Formula & Space group & Method & Result \\
\hline
Au$_{3}$In$_{2}$Bi & Cmcm & r2SCAN & interband ε$_{2}$ at 0.5 eV 97; interband ε$_{2}$ at 0.75 eV 81; interband ε$_{2}$ at 1 eV 53; interband ε$_{2}$ at 1.25 eV 48; interband ε$_{2}$ at 1.5 eV 37; interband ε$_{2}$ at 2 eV 19 \\
Ti4AuAlN2 & P-6m2 & r2SCAN & interband ε$_{2}$ at 3 eV 13; interband ε$_{2}$ at 5 eV 11 \\
LaPd$_{2}$Si$_{3}$ & I4/mmm & r2SCAN & interband ε$_{2}$ at 3 eV 10; interband ε$_{2}$ at 5 eV 8.2 \\
WIrB4 & P-6m2 & r2SCAN & interband ε$_{2}$ at 0.5 eV 36; interband ε$_{2}$ at 0.75 eV 34; interband ε$_{2}$ at 1 eV 25; interband ε$_{2}$ at 1.25 eV 15; interband ε$_{2}$ at 1.5 eV 12; interband ε$_{2}$ at 2 eV 9.4 \\
Hf$_{3}$O & R$\bar{3}$c & r2SCAN & interband ε$_{2}$ at 0.5 eV 36; interband ε$_{2}$ at 0.75 eV 31; interband ε$_{2}$ at 1 eV 32; interband ε$_{2}$ at 1.25 eV 28; interband ε$_{2}$ at 1.5 eV 26; interband ε$_{2}$ at 2 eV 17 \\
TaZn$_{2}$Ga & P4/mmm & r2SCAN & interband ε$_{2}$ at 3 eV 17; interband ε$_{2}$ at 5 eV 13 \\
La$_{2}$NiCu$_{3}$Ge$_{4}$ & P$\bar{4}$m2 & r2SCAN & interband ε$_{2}$ at 3 eV 11; interband ε$_{2}$ at 5 eV 8.6 \\
SrLa$_{2}$Sn$_{9}$ & P4/mmm & r2SCAN & interband ε$_{2}$ at 3 eV 9.6; interband ε$_{2}$ at 5 eV 5.4 \\
Sr$_{2}$Au$_{2}$Ge$_{3}$ & Cmcm & r2SCAN & interband ε$_{2}$ at 3 eV 14; interband ε$_{2}$ at 5 eV 6.1 \\
La$_{2}$Pd$_{4}$ZnAs$_{3}$ & P$\bar{4}$m2 & r2SCAN & interband ε$_{2}$ at 3 eV 10; interband ε$_{2}$ at 5 eV 7.3 \\
MoB & I4$_{1}$/amd & r2SCAN & interband ε$_{2}$ at 0.5 eV 79; interband ε$_{2}$ at 0.75 eV 68; interband ε$_{2}$ at 1 eV 53; interband ε$_{2}$ at 1.25 eV 40; interband ε$_{2}$ at 1.5 eV 34; interband ε$_{2}$ at 2 eV 29 \\
V$_{3}$CrIr$_{4}$ & Cmmm & r2SCAN & interband ε$_{2}$ at 0.5 eV 64; interband ε$_{2}$ at 0.75 eV 57; interband ε$_{2}$ at 1 eV 46; interband ε$_{2}$ at 1.25 eV 45; interband ε$_{2}$ at 1.5 eV 39; interband ε$_{2}$ at 2 eV 36 \\
Mn$_{2}$MoAl & Fm$\bar{3}$m & r2SCAN & interband ε$_{2}$ at 0.5 eV 24; interband ε$_{2}$ at 0.75 eV 28; interband ε$_{2}$ at 1 eV 23; interband ε$_{2}$ at 1.25 eV 23; interband ε$_{2}$ at 1.5 eV 21; interband ε$_{2}$ at 2 eV 17 \\
NbCoGa & P6$_{3}$/mmc & r2SCAN & interband ε$_{2}$ at 0.5 eV 61; interband ε$_{2}$ at 0.75 eV 42; interband ε$_{2}$ at 1 eV 36; interband ε$_{2}$ at 1.25 eV 34; interband ε$_{2}$ at 1.5 eV 31; interband ε$_{2}$ at 2 eV 27 \\
Sr$_{2}$Pd$_{4}$AgGa$_{3}$ & P$\bar{4}$m2 & r2SCAN & interband ε$_{2}$ at 0.5 eV 72; interband ε$_{2}$ at 0.75 eV 49; interband ε$_{2}$ at 1 eV 37; interband ε$_{2}$ at 1.25 eV 23; interband ε$_{2}$ at 1.5 eV 17; interband ε$_{2}$ at 2 eV 9.6 \\
Zr3InCN & P-3m1 & r2SCAN & interband ε$_{2}$ at 0.5 eV 57; interband ε$_{2}$ at 0.75 eV 42; interband ε$_{2}$ at 1 eV 33; interband ε$_{2}$ at 1.25 eV 24; interband ε$_{2}$ at 1.5 eV 27; interband ε$_{2}$ at 2 eV 21 \\
SrMg$_{5}$Si$_{2}$ & Immm & r2SCAN & interband ε$_{2}$ at 0.5 eV 19; interband ε$_{2}$ at 0.75 eV 24; interband ε$_{2}$ at 1 eV 23; interband ε$_{2}$ at 1.25 eV 21; interband ε$_{2}$ at 1.5 eV 18; interband ε$_{2}$ at 2 eV 24 \\
V$_{2}$IrC & P6$_{3}$/mmc & r2SCAN & interband ε$_{2}$ at 3 eV 17; interband ε$_{2}$ at 5 eV 13 \\
NiPdIn$_{2}$ & Fm$\bar{3}$m & r2SCAN & interband ε$_{2}$ at 3 eV 8.3; interband ε$_{2}$ at 5 eV 7.6 \\
Ca$_{3}$Ni$_{6}$GaB$_{2}$ & R$\bar{3}$m & r2SCAN & interband ε$_{2}$ at 0.5 eV 68; interband ε$_{2}$ at 0.75 eV 46; interband ε$_{2}$ at 1 eV 35; interband ε$_{2}$ at 1.25 eV 30; interband ε$_{2}$ at 1.5 eV 19; interband ε$_{2}$ at 2 eV 12 \\
ScRhPdGa & I$\bar{4}$m2 & r2SCAN & interband ε$_{2}$ at 3 eV 13; interband ε$_{2}$ at 5 eV 12 \\
ordered Sr$_{0.5}$Ca$_{0.5}$YIn$_{2}$ & R$\bar{3}$m & r2SCAN & interband ε$_{2}$ at 0.5 eV 19; interband ε$_{2}$ at 0.75 eV 18; interband ε$_{2}$ at 1 eV 16; interband ε$_{2}$ at 1.25 eV 19; interband ε$_{2}$ at 1.5 eV 19; interband ε$_{2}$ at 2 eV 28 \\
IrAuZn$_{2}$ & P4/mmm & r2SCAN & interband ε$_{2}$ at 3 eV 8.5; interband ε$_{2}$ at 5 eV 8.1 \\
MnSn$_{2}$ & I4/mcm & r2SCAN & interband ε$_{2}$ at 0.5 eV 116; interband ε$_{2}$ at 0.75 eV 78; interband ε$_{2}$ at 1 eV 63; interband ε$_{2}$ at 1.25 eV 52; interband ε$_{2}$ at 1.5 eV 47; interband ε$_{2}$ at 2 eV 30 \\